Cd2 Mg1 S4 Zn1 (P3m1), (11$\bar{2}$0) surface plane, 8.0 Å slab
functional: PW91
remark: doubtful: it includes the strain energy of another functional's geometry
surface energy σ: 0.39 J m⁻²